[optB86b-vdW] Sb3Se4 (space group R-3m) (remark: doubtful: it includes the strain energy of another functional's geometry): ΔE_f = -0.19 eV atom⁻¹